[optB88-vdW] SrAu2Ag2 [I4/mmm], (100) facet, film thickness 4.1 Å: theoretical Eg = 0.00 eV
[r2SCAN meta-GGA] ordered KAlSe0.5S1.5 [P1]: E_form = -1.46 eV atom⁻¹
[r2SCAN meta-GGA] PtAg3 [Pm-3m], Ag-site Au (Au_Ag), 1/24 substitution: a = 4.052 angstrom, doped-site bond distance d_avg, averaged over the 12 nearest neighbours = 2.868 angstrom, volumetric strain based on volume per atom = 0.064 %
[PET-OMat-S (machine-learned potential)] TiCoAgAl [P4mm]: elastic stiffness constant C44 = 70.37 GPa, ν_VRH = 0.309, polycrystalline longitudinal sound velocity = 5.323 km/s, vt (polycrystal) = 2.797 km/s, Debye temperature derived from elastic moduli = 380.7 K
[r2SCAN meta-GGA] Sc5Ru4Rh [P4/mmm], (101) facet, film thickness 9.3 Å: γ_surf = 2.34 J/m²
[SG4] BeCd3SeTe3 [Cm]: E_form = -0.33 eV atom⁻¹
[r2SCAN meta-GGA] La4N2O3 [C2/m], (010) facet, film thickness 7.3 Å: γ_surf = 1.03 J/m²
[PBEsol+D3(BJ)] InAl2P2Sb [Imm2] (remark: doubtful: it includes the strain energy of another functional's geometry): E_form = -0.20 eV atom⁻¹
[SevenNet-0 (machine-learned potential)] AlSn4 [Ccce] (remark: doubtful: it relaxed to a cell whose proportions differ from the given one's by over 8%): atomic volume = 27.2 Å^3/atom
[r2SCAN meta-GGA] MgHfRh4Zn2 [P4/mmm], neutral Hf vacancy, 32-atom cell, from the pure elements (remark: doubtful: it includes the strain energy of another functional's geometry): defect formation enthalpy ΔHf = 5.18 eV
[DFT (PBEsol)] Y2RhSi3 [P6_3/mmc], Y-site Ta (Ta_Y) (next to 12 Si), 1/8 substitution: near-Fermi-level density of states (DOS, window half-width ≈ 0.4 eV) = 0.312 states/eV per atom
[HISS] BeHgS2 [Pmn21], (010) surface, 7.6 Å film: ionization potential (IP) = 6.25 eV